Computed values

Task: estimate the r2SCAN+rVV10 on r2SCAN geometries result for decohesion at a (111) layer of platinum atoms substituting for aluminum in Al (#225) (3.63 Pt per nm² or 1 per 4 primitive cells of the plane, neutral cell, cut between atomic planes 2.30 Å apart) (remark: the same calculation in r2SCAN missed its lab check).
Answer: segregation energy per Pt atom from the bulk to the relaxed fracture surface (negative for an embrittler) 0.03 eV and change in relaxed work of separation ΔW_sep/W_sep,0 relative to the pure crystal 0.7 %